DFT-PBEsol run on CuSe₄Ta₄Te₄ [I4̄m2], Nb_Ta center, sublattice concentration 1/8 finished: substitutional energy = -0.24 eV
DFT-PBEsol run on ordered Cd₀.₄Zn₀.₆Se₀.₂S₀.₂Te₀.₆ [Cm] finished: formation energy from the elements = -0.45 eV/atom